LAK ΔSCF on r2SCAN geometries gives a Zn atom (with a share of the trapped electrons; neighbours O at 1.96, 2.01 and 2.16 Å; nearest metal Ga at 2.61 Å; 1.9 Å from the defect) at an O vacancy holding one H (charge -1; as H on metal; the missing O was bonded to 1 Ga and 3 Zn; nearest metals Ga at 1.7 Å, Zn at 1.9 Å, Zn at 2.1 Å, Zn at 2.3 Å and Ga at 3.5 Å) in amorphous Ga-Zn-O with Ga:Zn = 1:2 (remark: not checked against measurements; a learned potential made the glass; metals trap two of the electrons, and in HSE06 such forms are almost never as stable as charge +1; without the cell's charged background, about 0.2 eV higher per unit of positive charge) a Zn 2p XPS binding energy shift vs. the mean over Zn atoms in the defect-free film of -0.12 eV.

LAK ΔSCF on r2SCAN geometries gives a Zn atom (neighbours O at 1.91, 2.01 and 2.06 Å; H at 1.64 Å; nearest metal Zn at 2.87 Å; 1.64 Å from the defect) at an O vacancy holding one H (charge -1; as H on metal; the missing O was bonded to 2 Ga and 1 Zn; nearest metals Ga at 1.4 Å, Ga at 2.0 Å, Zn at 2.0 Å, Ga at 3.3 Å and Ga at 3.5 Å) in amorphous Ga-Zn-O with Ga:Zn = 1:1 (remark: not checked against measurements; a learned potential made the glass; metals trap two of the electrons; includes a lasting rearrangement of the glass; without the cell's charged background, about 0.2 eV higher per unit of positive charge) a Zn 2p XPS binding energy shift vs. the mean over Zn atoms in the defect-free film of 0.15 eV.